Computed values

HSE06 hybrid DFT run on an O vacancy near the interface of HfO2/SiO2 on Si(110), 0.6 Å into the amorphous SiO2 from interface 2, the first interface of SiO2 with HfO2, at a site bonded to 2 Hf + 1 Si, Fermi level at the VBM of Si, against O2 molecules (remark: one site in one model; not checked against measurements) finished: E^f (q = 0) = 5.83 eV
RPBE//rev-vdW-DF2 run on RuO(PhEt) adsorbed on Ru(10-15), PhEt: ethylbenzene (remark: the same calculation in rev-vdW-DF2 missed its lab check) finished: formation energy referenced to solid Ru and gas-phase CH4, H2O and H2 = 8.09 eV
optB88-vdW//rev-vdW-DF2 run on CH3CH(C)CH3 adsorbate on Al-terminated γ-TiAl (110) (remark: the same calculation in rev-vdW-DF2 missed its lab check) finished: formation energy relative to CH4(g) and H2(g) = 2.53 eV
RPBE//rev-vdW-DF2 run on Co(tmeda)(C2H5)Cl adsorbed on Co(0001), tmeda: tetramethylethylenediamine (remark: the same calculation in rev-vdW-DF2 missed its lab check; some starts fell apart, so it may be short-lived) finished: reaction energy of formation from solid cobalt and the gases CH4, NH3, HCl and H2 = 9.36 eV
RPBE//rev-vdW-DF2 run on MoO(acac) surface species on the (321) facet of Mo, acac: acetylacetonate (remark: the same calculation in rev-vdW-DF2 missed its lab check) finished: formation energy referenced to solid Mo and gas-phase CH4, H2O and H2 = 3.29 eV
rev-vdW-DF2 run on TiCl* on Si-terminated C54-TiSi2(111) precovered with 8.8 Si*/nm², cell cross-section 1.36 nm^2 (remark: this method missed its lab check on clean surfaces) finished: reaction energy of formation from solid titanium, gaseous HCl and gaseous H2 = -2.48 eV, adsorption energy relative to that on the clean surface (positive = destabilized) = -0.11 eV
HISS run on interstitial F in amorphous InGaZnO4 (cooled at 3 K/ps), at a site where it rests at charge -1 as a fluoride ion, with F bonded to Zn at 2.06 Å, Zn at 2.08 Å, Fermi level at the conduction band minimum, against ½F2 (remark: a learned potential made the glass; not checked against measurements; one site in one model) finished: defect formation energy E^f[X^q] for q = -1 = -3.44 eV
rev-vdW-DF2 run on SiClI adsorbed on Si-terminated ZrSi2(021) (axes c < a < b) (remark: this method missed its lab check) finished: formation energy with HCl(g), SiH4(g), HI(g) and H2(g) as reference species = -2.58 eV
DD-PBE0 run on Cl_O defect in a-In-Ga-Zn-O with a cation ratio of In:Ga:Zn = 1:3:2, O site, original bond lengths Ga–O 1.84 Å, Zn–O 1.98 Å, Ga–O 2.01 Å, Zn–O 2.16 Å, E_F at the CBM, referenced to ½Cl2 and ½O2 (remark: a learned potential made the glass; not checked against measurements; one site in one model; a lower form of another sort isn't counted) finished: defect formation energy E^f[X^q] for q = +1 = 3.58 eV
r2SCAN+rVV10//rev-vdW-DF2 run on CFCO adsorbed on Rh(211) (remark: the same calculation in rev-vdW-DF2 missed its lab check; the slab's lower magnetic state isn't used) finished: formation energy with H2O(g), CH4(g), HF(g) and H2(g) as reference species = 2.84 eV
optB88-vdW//rev-vdW-DF2 run on CH3NC on Al/Rh-terminated RhAl(110) (remark: the same calculation in rev-vdW-DF2 missed its lab check) finished: formation energy w.r.t. CH4(g) + NH3(g) + H2(g) = 2.40 eV
r2SCAN meta-GGA run on (O2)_i in a-GaZnO (Ga:Zn = 2:1), adjacent to a void, where the charge 0 state is a triplet O2 molecule with no metal bound to either O, Fermi energy at the conduction band edge, relative to gaseous O2 (remark: a learned potential made the glass; not checked against measurements, and a related check on crystals missed; without dispersion; one site in one model) finished: defect formation energy E^f[X^q] for q = 0 = 0.06 eV, defect formation energy E^f[X^q] for q = -1 = -0.23 eV, defect formation energy E^f[X^q] for q = -2 = -0.76 eV
rev-vdW-DF2 run on flake-C10 adsorbed on Ir(211), flake-C10: two fused rings of six bare carbon atoms (remark: this method missed its lab check) finished: formation energy relative to CH4(g) and H2(g) = 15.71 eV
HSE06 hybrid DFT run on N_O defect in a-In-Ga-Zn-O with a cation ratio of In:Ga:Zn = 2:1:3, mean for 3 sites with 3 indium and 1 zinc next to the defect anion, Fermi level at the bottom of the conduction band, ½N2 and ½O2 as references (remark: a learned potential made the glass; not checked against measurements, and a related check on crystals missed) finished: defect formation energy E^f[X^q] for q = -1 = 4.38 eV
r2SCAN+rVV10//rev-vdW-DF2 run on CHCCHCHCHC adsorbed on Pt(111) (remark: the same calculation in rev-vdW-DF2 missed its lab check) finished: formation energy relative to CH4(g) and H2(g) = 6.58 eV
rev-vdW-DF2 run on atomic C adsorbed on Al-terminated θ-CuAl2(001) precovered with 10.9 O per nm², 1.46 nm² cell (remark: this method missed its lab check on clean surfaces; the surface itself rearranges; the layer rearranges into a higher form than its reference, and a lower one may exist; the layer has a lower arrangement that the search missed; may include a further rebuilding of the surface) finished: formation energy relative to CH4(g) and H2(g) = 1.65 eV, adsorption energy relative to that on the clean surface (positive = destabilized) = -0.30 eV
RPBE//rev-vdW-DF2 run on cyclo[C(O)CHCHCHCHCHCHCH](ads) on Cu(111) (remark: the same calculation in rev-vdW-DF2 missed its lab check) finished: formation energy w.r.t. H2O(g) + CH4(g) + H2(g) = 12.94 eV
HSE06 (relaxed in HSE06) run on F_O defect in a-In-Ga-O (In/Ga = 1/2), O site, d(O–Ga) = 1.84, 1.88 Å and d(O–In) = 2.17 Å in the pristine structure, E_F = E_CBM, chemical potentials from ½F2 and ½O2 (remark: a learned potential made the glass; not checked against measurements; one site in one model) finished: defect formation energy E^f[X^q] for q = +1 = -0.24 eV
r2SCAN+rVV10//rev-vdW-DF2 run on CHNH2* on the Si-terminated RhSi(011) surface (MnP structure type, axes b < a < c) (remark: the same calculation in rev-vdW-DF2 missed its lab check) finished: formation energy w.r.t. CH4(g) + NH3(g) + H2(g) = 1.26 eV
DD-PBE0 run on F interstitial in 2:2:1 (In:Ga:Zn) amorphous In-Ga-Zn oxide, site occupied as fluoride at defect charge -1, F shared by two In cations 2.13 and 2.14 Å away, electron chemical potential at the CBM, ½F2 reference state (remark: a learned potential made the glass; not checked against measurements; one site in one model) finished: defect formation energy E^f[X^q] for q = -1 = -3.64 eV
rev-vdW-DF2 run on W(CH3)2 adsorbed on the W(110) surface (remark: this method missed its lab check) finished: reaction energy of formation from solid tungsten, gaseous CH4 and gaseous H2 = 0.87 eV
rev-vdW-DF2 run on Ti(NH2)(HI)I on N/Ti-terminated TiN(100) (remark: this method missed its lab check; some starts fell apart, so it may be short-lived) finished: formation energy referenced to solid Ti and gas-phase HI, NH3 and H2 = -3.44 eV
DD-PBE0 run on N_O defect in a-In-Ga-Zn-O with a cation ratio of In:Ga:Zn = 1:4:1, host O site (original neighbors: Ga 1.91 Å, Zn 1.92 Å, In 2.44 Å), Fermi level: CBM, references: 1/2 N2, 1/2 O2 (remark: a learned potential made the glass; not checked against measurements, and a related check on crystals missed; one site in one model) finished: defect formation energy E^f[X^q] for q = +1 = 5.90 eV, defect formation energy E^f[X^q] for q = -1 = 2.82 eV
HISS run on S vacancy near the interface of amorphous SiO2 on one-layer MoS2, 1.5 Å into the monolayer MoS2 from interface 2, at a site bonded to 3 Mo, Fermi level at the VBM of monolayer MoS2, against orthorhombic S8 (remark: one site in one model; the defect moves or rebonds away from this site; includes a wider rearrangement of the stack; not converged with the cell's size; not checked against measurements) finished: E^f (q = +2) = 3.49 eV